Computed values

Task: estimate the r2SCAN result for AgGa8 (I4/mmm).
Answer: colour CIELAB (L*) 96, colour CIELAB (a*) 0.00, colour CIELAB (b*) 0.00 and colour CIELAB (C*) 0.00

Task: estimate the r2SCAN result for VAu7 (Fm-3m).
Answer: colour CIELAB (L*) 86, colour CIELAB (a*) 4, colour CIELAB (b*) 11 and colour CIELAB (C*) 12

Q: What does r2SCAN give for Pr2WC2 (P4_2/mnm)?
A: The colour CIELAB (L*) is 73, the colour CIELAB (a*) is 3, the colour CIELAB (b*) is 3 and the colour CIELAB (C*) is 4.

Q: What does r2SCAN give for La2PtCu3 (Pmm2)?
A: The colour CIELAB (L*) is 72, the colour CIELAB (a*) is 3, the colour CIELAB (b*) is -6 and the colour CIELAB (C*) is 6.

Task: estimate the r2SCAN result for ScMgSb (P4/nmm).
Answer: colour CIELAB (L*) 73, colour CIELAB (a*) -5, colour CIELAB (b*) 4 and colour CIELAB (C*) 7

Q: What does r2SCAN give for Au3InSn3 (R-3)?
A: The colour CIELAB (L*) is 90, the colour CIELAB (a*) is -1, the colour CIELAB (b*) is 2 and the colour CIELAB (C*) is 2.

Task: estimate the r2SCAN result for MnZn2Ga (I4/mmm).
Answer: colour CIELAB (L*) 82, colour CIELAB (a*) -5, colour CIELAB (b*) -3 and colour CIELAB (C*) 6

Q: What does r2SCAN give for HfNb2Mo3 (P4/mmm)?
A: The colour CIELAB (L*) is 78, the colour CIELAB (a*) is 3, the colour CIELAB (b*) is 2 and the colour CIELAB (C*) is 3.

Q: What does r2SCAN give for BaSc4S6 (Cmcm)?
A: The colour CIELAB (L*) is 46, the colour CIELAB (a*) is 2, the colour CIELAB (b*) is -17 and the colour CIELAB (C*) is 17.

Q: What does r2SCAN+rVV10 give for LaTe3 (Cmcm)?
A: The colour CIELAB (L*) is 72, the colour CIELAB (a*) is 14, the colour CIELAB (b*) is 20 and the colour CIELAB (C*) is 25.

Task: estimate the r2SCAN result for Ag9ZnGa2 (P4/mmm).
Answer: colour CIELAB (L*) 95, colour CIELAB (a*) -2, colour CIELAB (b*) 6 and colour CIELAB (C*) 6

Task: estimate the r2SCAN result for ordered PtGa0.25Al0.75 (R3).
Answer: colour CIELAB (L*) 75, colour CIELAB (a*) 1, colour CIELAB (b*) -1 and colour CIELAB (C*) 2

Q: What does r2SCAN give for Hf4GeC2 (Cmcm)?
A: The colour CIELAB (L*) is 70, the colour CIELAB (a*) is 0.00, the colour CIELAB (b*) is -1 and the colour CIELAB (C*) is 1.

Q: What does r2SCAN give for Pd4ZnIn3 (P4/mmm)?
A: The colour CIELAB (L*) is 73, the colour CIELAB (a*) is 17, the colour CIELAB (b*) is 8 and the colour CIELAB (C*) is 18.

Q: What does r2SCAN give for UPS (P4/nmm)?
A: The colour CIELAB (L*) is 66, the colour CIELAB (a*) is 9, the colour CIELAB (b*) is 6 and the colour CIELAB (C*) is 11.

Q: What does r2SCAN give for La2YZn2Ga2 (R-3m)?
A: The colour CIELAB (L*) is 84, the colour CIELAB (a*) is -1, the colour CIELAB (b*) is 6 and the colour CIELAB (C*) is 6.

Task: estimate the r2SCAN result for Y2ScZrO (P4/mmm).
Answer: colour CIELAB (L*) 80, colour CIELAB (a*) 1, colour CIELAB (b*) 2 and colour CIELAB (C*) 2

Task: estimate the r2SCAN result for TaFe2Zn (Fm-3m).
Answer: colour CIELAB (L*) 75, colour CIELAB (a*) 1, colour CIELAB (b*) 2 and colour CIELAB (C*) 3

Task: estimate the r2SCAN result for LaPdCuAl5 (Imm2).
Answer: colour CIELAB (L*) 83, colour CIELAB (a*) -2, colour CIELAB (b*) 1 and colour CIELAB (C*) 3

Q: What does r2SCAN give for BaSrInSn (Amm2)?
A: The colour CIELAB (L*) is 73, the colour CIELAB (a*) is 0.00, the colour CIELAB (b*) is -2 and the colour CIELAB (C*) is 2.

Q: What does r2SCAN give for Ba2Ag7Ga2 (C2/m)?
A: The colour CIELAB (L*) is 85, the colour CIELAB (a*) is -2, the colour CIELAB (b*) is 4 and the colour CIELAB (C*) is 5.

Q: What does r2SCAN give for LaAu2As2 (I4/mmm)?
A: The colour CIELAB (L*) is 78, the colour CIELAB (a*) is -1, the colour CIELAB (b*) is 3 and the colour CIELAB (C*) is 3.

Task: estimate the r2SCAN result for CuAu4Al (Cmmm).
Answer: colour CIELAB (L*) 88, colour CIELAB (a*) 5, colour CIELAB (b*) 9 and colour CIELAB (C*) 10

Task: estimate the r2SCAN result for Sr3Al2Si4 (C2/m).
Answer: colour CIELAB (L*) 62, colour CIELAB (a*) 1, colour CIELAB (b*) -11 and colour CIELAB (C*) 11